Calculated properties

H interstitial near the interfaces of a Hf₀.₅Zr₀.₅O₂/SiO₂/Si(001) gate stack, 0.6 Å into amorphous SiO₂ from interface 2 = first SiO₂/Hf₀.₅Zr₀.₅O₂ boundary, +1 state bonded to 1 O, -1 state bonded to 1 Hf by HISS (remark: one site in one model; shallow levels aren't counted; its depth differs with its charge) → equilibrium charge state at EF = E_VBM of Si 1 e, defect charge state with the Fermi level at the Si conduction band edge -1 e
(V_O + 2H) defect near the interface of HfSiO₄ with the Si(001) substrate, 0.4 Å deep in a-HfSiO₄ from interface 1 (top (001) surface of Si) by TASK (remark: one site in one model; shallow levels aren't counted; the passivant doesn't stay bonded at the defect; its depth differs with its charge) → equilibrium charge state at EF = E_VBM of Si 2 e, defect charge state with the Fermi level at the Si conduction band edge 0.00 e